{"compound": "GaP0.5Sb0.5/In0.3125Al0.6875P on In0.3125Ga0.6875As(001)", "method": "HSE06 + SOC", "CBM of In₀.₃₁₂₅Al₀.₆₈₇₅P relative to GaP₀.₅Sb₀.₅ [eV]": -0.347, "VBM of GaP₀.₅Sb₀.₅ relative to In₀.₃₁₂₅Al₀.₆₈₇₅P [eV]": 0.897, "calculated band gap of GaP₀.₅Sb₀.₅ [eV]": 1.28, "calculated band gap of In₀.₃₁₂₅Al₀.₆₈₇₅P [eV]": 1.83}
{"compound": "In0.125Ga0.875As/Al0.1875Ga0.8125As0.5625Sb0.4375 on GaAs(001)", "method": "HSE06 + SOC", "CBM of Al₀.₁₈₇₅Ga₀.₈₁₂₅As₀.₅₆₂₅Sb₀.₄₃₇₅ relative to In₀.₁₂₅Ga₀.₈₇₅As [eV]": 0.446, "VBM of In₀.₁₂₅Ga₀.₈₇₅As relative to Al₀.₁₈₇₅Ga₀.₈₁₂₅As₀.₅₆₂₅Sb₀.₄₃₇₅ [eV]": -0.446, "calculated band gap of In₀.₁₂₅Ga₀.₈₇₅As [eV]": 1.09, "calculated band gap of Al₀.₁₈₇₅Ga₀.₈₁₂₅As₀.₅₆₂₅Sb₀.₄₃₇₅ [eV]": 1.09}
{"compound": "GaSb₀.₈₇₅As₀.₁₂₅/Al₀.₉₃₇₅In₀.₀₆₂₅As heterojunction, coherently strained to (001)-oriented AlAs₀.₅₅Sb₀.₄₅", "method": "HSE06 + SOC", "CBM of Al0.9375In0.0625As relative to GaSb0.875As0.125 [eV]": -0.148, "VBM of GaSb0.875As0.125 relative to Al0.9375In0.0625As [eV]": 1.14, "calculated band gap of GaSb0.875As0.125 [eV]": 0.656, "calculated band gap of Al0.9375In0.0625As [eV]": 1.65}
{"compound": "CdTe₀.₈₇₅Se₀.₁₂₅/Cd₀.₅Mg₀.₅Se₀.₅Te₀.₅ heterojunction, coherently strained to (110)-oriented MgTe", "method": "HSE06 + SOC", "CBM of Cd0.5Mg0.5Se0.5Te0.5 relative to CdTe0.875Se0.125 [eV]": 0.0704, "VBM of CdTe0.875Se0.125 relative to Cd0.5Mg0.5Se0.5Te0.5 [eV]": 0.402, "calculated band gap of CdTe0.875Se0.125 [eV]": 1.17, "calculated band gap of Cd₀.₅Mg₀.₅Se₀.₅Te₀.₅ [eV]": 1.64}
{"compound": "InAs/Ga₀.₉₃₇₅Al₀.₀₆₂₅Sb heterojunction, coherently strained to (001)-oriented AlSb", "method": "HSE06 + SOC", "CBM of Ga0.9375Al0.0625Sb relative to InAs [eV]": 0.855, "VBM of InAs relative to Ga0.9375Al0.0625Sb [eV]": -0.504, "calculated band gap of InAs [eV]": 0.175, "calculated band gap of Ga0.9375Al0.0625Sb [eV]": 0.527}
{"compound": "LaGaO₃/AgNb₀.₅Ta₀.₅O₃ heterojunction, coherently strained to (001)-oriented GdScO₃", "method": "a dielectric-dependent hybrid + SOC", "remark": "this method failed a lab check: barrier for electrons", "CBM of AgNb0.5Ta0.5O3 relative to LaGaO3 [eV]": -2.11}
{"compound": "InAs/GaSb₀.₄₃₇₅As₀.₅₆₂₅ heterojunction, coherently strained to (001)-oriented InP", "method": "HSE06 + SOC", "CBM of GaSb0.4375As0.5625 relative to InAs [eV]": 0.577, "VBM of InAs relative to GaSb0.4375As0.5625 [eV]": -0.206, "calculated band gap of InAs [eV]": 0.319, "calculated band gap of GaSb0.4375As0.5625 [eV]": 0.690}
{"compound": "Ga₀.₆₂₅In₀.₃₇₅As/Al₀.₁₂₅In₀.₈₇₅P heterojunction, coherently strained to (001)-oriented In₀.₃₇₅Al₀.₆₂₅As", "method": "HSE06 + SOC", "CBM of Al0.125In0.875P relative to Ga0.625In0.375As [eV]": 0.432, "VBM of Ga0.625In0.375As relative to Al0.125In0.875P [eV]": 0.511, "calculated band gap of Ga0.625In0.375As [eV]": 0.726, "calculated band gap of Al0.125In0.875P [eV]": 1.67}